Calculated properties

Compound & Symmetry & System & Theory & Remark & Result & measured \\
\hline
Mn4HgPb & P-6m2 & - & MACE-MPA-0 (machine-learned potential) & not the ground state & volume 17 Å³ per atom & - \\
Ge2Bi2Te5 & No. 160 & (0001) plane strained biaxially by +0.75% & PBE0 & doubtful: the step to a band edge, which was taken from another method's bands, may not hold here & calculated smallest direct gap 0.834 eV & - \\
InGa2Sb3 & P3m1 & - & LDA & - & elastic constant C44 23.96 GPa; Poisson's ratio (Hill average) 0.283; Vickers hardness (empirical estimate) 3.895 GPa; longitudinal speed of sound in a polycrystal 3.870 km/s; transverse speed of sound in a polycrystal 2.128 km/s; elastic Debye temperature 227.0 K & - \\
SnI2 & - & two-dimensional (2D) nanosheet & MS2 & - & electron affinity 3.8 eV & - \\
L12 PtFe3 & Pm-3m & - & PBEsol & - & elastic Debye temperature 323.1 K & - \\
ordered CdS0.5Te0.5 & No. 160 & - & PET-OMat-S (machine-learned potential) & - & lowest optical phonon at the zone centre (negative if imaginary) 28.81 cm⁻¹ & - \\
ordered W0.6Mo0.4 & No. 69 & (100) plane strained biaxially by -2.4% & TPSS & - & density of states within about 0.2 eV of the Fermi level 0.501 states/eV per atom & - \\
Y2InGaO6 & No. 187 & -2% axial strain in the [1-100] direction & PBEsol & - & lattice constant a 3.543 Å; lattice constant c 11.89 Å; density 5.810 g/cm³; mean distance to the nearest neighbour 2.053 Å; shortest distance from Y to its first shell of neighbours 2.259 Å; longest distance from Y to its first shell of neighbours 2.298 Å & - \\
alpha-SnO & - & (001) plane strained biaxially by +1.5% & rev-vdW-DF2 & - & calculated smallest direct gap 2.007 eV & unstrained SnO (P4/nmm): smallest direct gap 2.27 eV \\
dhcp Al & - & (0001) plane strained biaxially by +1% & PBE & - & lowest optical phonon at the zone centre (negative if imaginary) 80.31 cm⁻¹ & - \\
Ba2ZrTiO6 & P4/mmm & +1% biaxial strain in the (001) plane & SevenNet-0 (machine-learned potential) & - & energy relative to the unstrained cell 2.696 meV/atom; mean in-plane stress, positive in tension 2.982 GPa & - \\
PbSiGe2 & No. 115 & - & r2SCAN & doubtful: differences from other cells or methods may come from unequal k-meshes, smearings or other settings & shear modulus (Hill average) 35.99 GPa; Young's modulus (Hill average) 89.53 GPa; elastic constant C11 113.9 GPa; elastic constant C12 23.61 GPa; elastic constant C13 38.97 GPa; elastic constant C33 93.64 GPa & - \\
PdNiAg2Sn4 & P-3m1 & - & r2SCAN & - & density of states within about 0.2 eV of the Fermi level 0.368 states/eV per atom & - \\
SnPtS4 & No. 10 & - & r2SCAN & - & calculated band gap 0.8 eV & - \\
VWN2 & Pmm2 & - & PBE & - & density of states within about 0.2 eV of the Fermi level 0.477 states/eV per atom & - \\
Fe2PtPd & No. 47 & - & rSCAN & - & magnetic moment 1.7 μB per atom & - \\